Calculated properties

Calculations on an ordered monolayer of the phosphonic acid C4H11O3P (R-PO(OH)2 → RPO3H* + ½ H2, R = butyl) on clean ZrN(100) surface (Γ = 4.77 molecules nm⁻², 1/cell) with BEEF-vdW on rev-vdW-DF2 geometries (remark: not checked against measurements) yield a reaction energy per molecule (from the uncoated surface and the gas, negative if favourable) of -3.74 eV and a work function of the uncoated surface of 2.71 eV.
Calculations on the decomposition of SiHF* into SiF* and H* over Ni/Si-terminated NiSi(010) (lattice constants ordered b < a < c) with r2SCAN+rVV10//rev-vdW-DF2 (remark: not checked against measurements) yield a reaction energy (each species adsorbed separately) of -0.27 eV.
Calculations on the aqueous cleavage of the Si-O bond of Si(OSiH3)3-OH (a cluster model of SiO2) by water (helped by acetic acid) (3 further explicit waters, etchant at 1 mol/L, an alternative to the lowest path found, associative path) with PBE0-D3(BJ)/SMD//B3LYP-D4 (remark: this method missed its lab check) yield a Gibbs energy barrier at 25 °C (largest rise from the reactants or any minimum reached first) of 70.9 kJ/mol.
Calculations on the intermediate in the aqueous cleavage of the Si-C bond of Si(OSiH3)2(OH)-CH3 (a cluster model of a low-k organosilicate) by two HF (3 further explicit waters, etchant at 1 mol/L, its parts already together, associative path; at this point: adduct) with B3LYP-D4/C-PCM yield a Si-C distance (bond to the leaving group) of 1.865 Å, a Si-F distance (new bond) of 1.745 Å and an angle between the new bond and the bond to the leaving group of 95 degrees.
Calculations on the first transition state in the aqueous cleavage of the Si-H bond of Si(OSiH3)2(SiH3)-H (a cluster model of silicon's native oxide) by water (helped by H3PO4) (3 further explicit waters, etchant at 1 mol/L, associative path; at this point: Si-O forms and 2 H transfers) with B3LYP-D4/C-PCM yield a Si-H distance (bond to the leaving group) of 1.491 Å, a magnitude of the imaginary frequency of 618 cm-1, a Si-O distance (forming bond) of 1.824 Å and an angle between the forming bond and the bond to the leaving group of 86 degrees.
Calculations on the aqueous cleavage of the Si-O bond of Si(OH)3-OH by acid hydrolysis with H3O⁺ (2 further explicit waters, etchant at 1 mol/L, associative path) with PBE0-D3(BJ)/SMD//B3LYP-D4 (remark: this method missed its lab check; the change with temperature is unreliable; probably too high, as the hydronium must stay beside the bond) yield a log10 of the Eyring rate per bond in s⁻¹ (80 °C, 1 mol/L of etchant) of 3.0 and a log10 of the Eyring rate per bond in s⁻¹ (160 °C, 1 mol/L of etchant) of 3.3.
With r2SCAN ΔSCF on r2SCAN+rVV10 geometries, we obtain for a surface W atom (bonded to 10 W, and to Cl and W of the adsorbate; 0.1 Å above the adsorbate-free surface's top heavy atom; one of 4 alike) beside reacted WCl6 (split into Cl4W (on W) and 2 × Cl (on W)) on pristine W(110) (surface coverage 0.88 nm⁻²) (remark: its lab check passed, but had no case like this; other products may be lower) a core-level W 4f7/2 binding energy (from the Fermi level, calibrated to one measured line) of 31.38 eV, a core-level W 4f7/2 binding-energy shift (relative to the substrate's own line) of -0.01 eV, an initial-state part of the W 4f7/2 shift (relative to the substrate's own line) of 0.13 eV and a final-state (screening) part of the W 4f7/2 shift (relative to the substrate's own line) of -0.14 eV.
With CCSD(T)//ωB97X-D3(BJ), we obtain for electron-impact ion-pair formation from gas-phase Ga(SiCl3)Cl2 producing GaCl2⁻ and SiCl3⁺ (remark: not checked against measurements) a thermochemical threshold energy at 0 K of 7.65 eV.
With r²SCAN, we obtain for Nb migration by the interstitial mechanism in MoP (P-6m2) a Bader charge of Nb (in the lowest state) of 1.29 e, a magnetic moment of Nb (in the lowest state) of 0 μB, a relaxation volume (in the lowest state) of 28.3 Å³ and a shortest Nb-P distance (in the lowest state) of 2.49 Å.
Calculations on a stepped V(110) surface with a single W adatom at a close-packed step with GGA-PBEsol (remark: the adatom is metastable, as it's lower once it enters or rearranges the surface) yield an energy at the step's foot relative to the terrace of -1.246 eV.
With rev-vdW-DF2 on r2SCAN+rVV10 geometries, we obtain for the reaction Ti-O + H2 → Ti-H + H-O of one molecule with one Ti-O bond in amorphous SrTiO3 (at one 1.74 Å bond picked as typical, with the attacked Ti bonded to 5 O, and the leaving O to 1 Ti and 3 Sr at angles of 111°, 127° and 142° to the bond) (remark: barely checked against measurements; a learned potential made the glass; other bonds change too; probably about 0.2 eV too low, to judge by coupled cluster on molecules; the search is unsure in glasses with a metal; reducing the cations instead may be far more favourable; includes the molecule's move from another atom, where it may react more easily; the attacked bond doesn't fully break) an activation barrier (from the molecule's lowest state beside the bond) of 1.07 eV.
With PBEsol (partly with r2SCAN force constants) + T-matrix and Boltzmann transport, we obtain for a Gd dopant on an In site (Gd_In) in InAs (indium arsenide) (neutral, defect concentration 1 × 10²⁰ cm⁻³) (remark: the same calculation in r2SCAN missed its lab check; the host's gap nearly or wholly closes in this functional) a lattice thermal conductivity at 300 K (free paths limited by boundaries to 20 nm) of 2.52 W/(m K), a lattice thermal conductivity at 300 K (free paths limited by boundaries to 100 nm) of 4.44 W/(m K) and a lattice thermal conductivity at 300 K (free paths limited by boundaries to 1000 nm) of 7.10 W/(m K).
With r²SCAN, we obtain for Sr on Hf's site next to interstitial H in HfO2 (Pca21) (charge -1, C1 symmetry, local vibrational mode: the 2nd highest of 3, a bend or wag of H across its bond to O) (remark: the structure may be metastable in r2SCAN) a harmonic wavenumber of 971 cm-1 and a harmonic wavenumber (¹⁸O in place of ¹⁶O at an O 0.97 Å from the defect's H) of 968 cm-1.
Calculations on polar o-HfO2 co-doped on the cation sublattice with Ca (6.25%) and Ta (12.5%) (zero stress, single Hf26Ta4Ca2O64 SQS, homogeneous polarization switching via the tetragonal phase) with HSE06 on r2SCAN+rVV10 geometries (remark: not checked against measurements) yield a switching barrier of 64.0 meV per formula unit.
With binary-encounter-Bethe (BEB) theory on G0W0 levels//ωB97X-D3(BJ), we obtain for gaseous SbF3 (name: antimony trifluoride) (remark: not checked against measurements) a total electron-impact ionization cross section at 200 eV of 6.24 Å², a total electron-impact ionization cross section at 500 eV of 4.03 Å² and a total electron-impact ionization cross section at 1000 eV of 2.54 Å².
With r²SCAN, we obtain for V2AlC (vanadium aluminum carbide) (P6_3/mmc, #194) (MAX phase, [1-100] shear in the (0001) plane with the other five stress components relaxed) a shear modulus (at small strain) of 160 GPa.
With r2SCAN + T-matrix and Boltzmann transport, we obtain for interstitial F (F_i) in 4H-silicon carbide (4H polytype, +1 charge state, defect concentration 1×10²⁰ cm⁻³, free-carrier scattering neglected, RTA at 300 K) (remark: this method missed its lab check on dopants that give free carriers; the defect's scattering is probably a little low; rough, as an atom is too loosely held to be harmonic) a phonon frequency (below which 50% of the heat is carried) of 3.9 THz and a phonon mean free path (below which 50% of the heat is carried) of 950 nm.
With r²SCAN, we obtain for the B-Mg pair (B_Si–Mg_Si) in beta-silicon nitride (lowest-energy structure taken separately for each charge) (remark: the supercell may bias an open shell's anisotropy; not checked against measurements) a slope of the formation energy with tensile biaxial strain in the (001) plane (charge 0) of -322 meV/%, a slope of the formation energy with tensile strain under uniaxial stress along [100] (charge 0, minimum over orientations) of -138 meV/% and a slope of the formation energy with tensile strain under uniaxial stress along [100] (charge 0, maximum over orientations) of -26 meV/%.
With HSE06 on r2SCAN+rVV10 geometries, we obtain for polar o-HfO2 co-doped on the cation sublattice with Mg (3.12%) and Mo (3.12%) (at zero stress, one Hf30MgMoO64 SQS realization, spatially uniform switching, roles of polar and spacer layers exchanged) (remark: not checked against measurements; may be too low, as this method's own top may lie elsewhere; another path to the same state is lower) a switching barrier of 25.7 meV per formula unit.
With RPBE//r2SCAN+rVV10, we obtain for the removal of one surface atom as PF3(g) on InP(110) slab, initially bare, with F surface coverage of 16.3 atoms per square nanometre (surface area of 1.47 nm² per cell) (remark: not checked against measurements; a rebuilt layer, which a real surface needn't reach; an upper bound) a removal energy (at the easiest site found, with any ligands taken from the surface) of 0.40 eV.
With HSE06 on r2SCAN geometries, we obtain for an In atom (bonded to 5 O; 3.26 Å from the defect) at an O vacancy (charge +2; the missing O was bonded to 2 Ga and 1 Zn; nearest metals Ga at 1.8 Å, Zn at 1.9 Å, Ga at 2.7 Å, In at 3.1 Å and Zn at 3.1 Å) in amorphous 1:3:6 indium-gallium-zinc oxide (remark: such values missed their lab check, which had only other elements; a learned potential made the glass) a quadrupole coupling C_Q of ¹¹⁵In of -181 MHz.
With RPBE on r2SCAN+rVV10 geometries, we obtain for (001)-oriented polar orthorhombic Hf0.5Zr0.5O2 (space group Pca2_1) between short-circuited (110)-oriented molybdenum electrodes (8 cation layers, chemically ordered alloy, body-centered cubic Mo strained into lattice match with the film, sharp-interface monodomain model, P relative to Fm-3m fluorite, top-interface O excess of 1/2 per terminating cation, polarized from bottom to top) (remark: not checked against measurements) a shift of the top interface's electron barrier from the stoichiometric interface's of 0.05 eV.
Calculations on a Ca dopant on a Ga site (Ca_Ga) in monoclinic gallium oxide (at the Ga site with 6 O neighbors (average distance 2.00 Å), spin moment 1 μB in the 0 charge state and 0 μB in the -1 charge state) with DD-r2SCAN + one-dimensional multiphonon theory with HSE06 coupling (remark: the carrier changes its orbital on the way; the host also self-traps holes; from an extrapolated curve; near or past the s-wave limit, so it only shows fast capture; such values missed their lab check badly, and real capture can be far faster) yield a direct multiphonon capture cross-section at 300 K (hole capture at charge -1) of 9.1e-13 cm².
With r²SCAN, we obtain for an O atom (bonded to 2 In, 1 Ga and 1 Zn; 2.84 Å from the defect) at interstitial H (charge +1; as a hydroxyl; nearest metals Ga at 2.4 Å, In at 2.6 Å, Ga at 2.7 Å, Ga at 3.1 Å and Ga at 3.2 Å) in amorphous In-Ga-Zn oxide (In:Ga:Zn = 3:2:1) (remark: not checked against measurements; a learned potential made the glass; includes a lasting rearrangement of the glass; without the cell's charged background, about 0.2 eV higher per unit of positive charge; with the core hole its sign may differ) an initial-state O 1s binding-energy shift (relative to its element's mean in the defect-free film) of -0.04 eV and an initial-state O 1s binding-energy shift (relative to the same atom without the defect) of 0.12 eV.
Calculations on Mn on Re's site at the I2 stacking fault on (0001) in Re (P63/mmc) with r²SCAN yield a Bader charge of Mn (on the site nearest the fault plane) of 0.54 e, a distance from Mn to its nearest atom (on the site nearest the fault plane) of 2.726 Å, a Bader charge of Mn (far from the fault) of 0.54 e, a distance from Mn to its nearest atom (far from the fault) of 2.726 Å and a relaxation volume (far from the fault) of -1.6 Å³.
With G0W0@ωB97X-D3(BJ)//ωB97X-D3(BJ), we obtain for gaseous CCl3I (name: trichloroiodomethane) (remark: not checked against measurements) a binding energy of occupied level 8 (counted from the highest, with levels of like energy grouped) of 22.7 eV, a binding energy of occupied level 9 (counted from the highest, with levels of like energy grouped) of 26.0 eV and a binding energy of occupied level 10 (counted from the highest, with levels of like energy grouped) of 29.1 eV.
With r2SCAN+rVV10//rev-vdW-DF2, we obtain for HI* dissociation into H* and I* on CH3-covered Ru(0001) (CH3 coverage 6.9 nm⁻²) (in-plane cell area 1.02 nm²) (remark: not checked against measurements) a reaction energy (each species adsorbed separately) of -2.31 eV.
With LAK on r2SCAN geometries, we obtain for an O atom (neighbours Ga at 1.79 Å (which has 3 O), Ga at 2.02 Å (5 O), Ga at 2.16 Å (5 O); 3.0 Å from the defect) at an O vacancy (charge +1; the missing O was bonded to 3 Ga; nearest metals Ga at 1.5 Å, Ga at 1.7 Å, Ga at 3.0 Å, Ga at 3.2 Å and Ga at 3.6 Å) in amorphous GaZnO_x (Ga/Zn = 5/1) (remark: not checked against measurements; a learned potential made the glass; this form is never the stable one in HSE06) an isotropic ¹⁷O hyperfine coupling of -30.5 MHz, a principal ¹⁷O hyperfine value (smallest in size) of -14.9 MHz, a principal ¹⁷O hyperfine value (middle in size) of -16.4 MHz and a principal ¹⁷O hyperfine value (largest in size) of -60.3 MHz.
With r2SCAN with HSE06 band edges, we obtain for a Pb dopant on a Ti site (Pb_Ti) in rhombohedral barium titanate (Δμi = 0 for all elements, relative to the elemental phases) (remark: not checked against measurements) a formation energy with Fermi level in mid gap of 7.74 eV and a most stable charge with Fermi level in mid gap of 0.00 e.
Calculations on C diffusion in the fcc Ir matrix, away from grain boundaries with RPBE (remark: the same calculation in r2SCAN missed its lab check) yield an energy of the substitutional C above the most stable state of C there of 0.58 eV and an energy of the interstitial C above the most stable state of C there of 0.00 eV.
With GGA-PBEsol, we obtain for the band of the O-H stretch of hydrogen-bonded OH bonded to Si (the 3rd highest in wavenumber of 3 such; one mode per cell) at the reacting site after the step O-H* + SiMe3(NEt2) → O-SiMe2(NEt2)* + CH4 on amorphous SiO2 with 4.1 OH per nm² (1.5 nm² cell) (remark: not checked against measurements; one small patch, and a learned potential made the glass; the product may have lower forms; rough, from few k-points) an infrared intensity (per cell, summed over both in-plane directions) of 3900 km/mol.
Calculations on the aqueous cleavage of the Si-H bond of SiH(CH3)2-H (a cluster model of hydrogen-rich SiC or SiCO) by water (direct mechanism in pure water, no adduct, 3 extra explicit H2O) with DLPNO-CCSD(T)/CBS//B3LYP-D4 plus ωB97M-V/SMD solvation (remark: this method missed its lab check) yield a Gibbs energy barrier at 25 °C (largest rise from the reactants or any minimum reached first) of 164.2 kJ/mol and a log10 of the Eyring rate per bond in s⁻¹ (25 °C, in pure water) of -16.0.